DFT results

Sr6Sc2Al4O15 in C2 by r2SCAN meta-GGA -> volume per atom 13.6 A^3/atom
TlNpSnCl6 in P-31c, Mössbauer signal from 119Sn nuclei by r2SCAN meta-GGA -> isomer shift (IS) at the Sn site relative to CaSnO3 or SnO2 4.38 mm/s, Mössbauer quadrupole splitting of tin -0.18 mm/s, principal EFG component V_zz at the Sn site 2.11 ×10²¹ V/m², EFG asymmetry (Sn) 0.00
YCoRuB2 in I-4m2 by r2SCAN meta-GGA -> enthalpy of formation -0.54 eV atom⁻¹
Ti3MoAl in Cmcm by r2SCAN meta-GGA -> magnitude of e²qQ/h at the Al site 0.975 MHz, max. NQR freq. (Al) 0.286 MHz
Cs3TlMo2O8 in P-3m1 by r2SCAN with spin–orbit coupling -> r2SCAN band gap with spin-orbit coupling 4.11 eV
CeMg4N4 in C2/m by r2SCAN with spin–orbit coupling -> valence-band spin splitting 0.00 meV, α (VB spin splitting) 0.00 eV Å, conduction-band spin splitting Δ_c 0.00 meV, conduction band spin splitting parameter α_c 0.00 eV Å
TaNiRhPt in I-4m2 by r2SCAN meta-GGA -> interband ε_2 at 3 eV 26, interband ε_2 at 5 eV 9.6
CaS2O7 (calcium disulfate) in P-1 by r2SCAN meta-GGA -> volume per atom 16.8 A^3/atom
SrSiF6 in Fm-3m by r2SCAN shifted to the HSE06 gap -> n_∞ 1.32, high-frequency relative permittivity 1.73, 589 nm refractive index 1.32, V-number 130, photon energy at which the direct absorption coefficient reaches 1 μm⁻¹ 10.19 eV, calculated optical absorption onset relative to E_g 0.87 eV
NaLi2Fe(CO3)(PO4) in P21 by r2SCAN+U -> effective hole mass parallel to a 4.2 mₑ
La12Cr5C15 in P-62m by r2SCAN meta-GGA -> 5d orbital population per La atom (occupied states) 1.9, barycentre of the filled part of the La 5d band referenced to the Fermi energy -2.71 eV, 4f orbital population per La atom (occupied states) 0.2, barycentre of the filled part of the La 4f band referenced to the Fermi energy -1.99 eV, 3d orbital population per Cr atom (occupied states) 5.0, barycentre of the filled part of the Cr 3d band referenced to the Fermi energy -2.06 eV
LiBa3RuIrO9 in P63mc, 99Ru Mössbauer spectrum by r2SCAN meta-GGA -> Ru Mössbauer isomer shift with respect to ruthenium metal 0.08 mm/s, ruthenium nuclear quadrupole coupling e²Qq -0.14 mm/s, principal EFG component V_zz at the Ru site -1.80 ×10²¹ V/m², EFG asymmetry (Ru) 0.00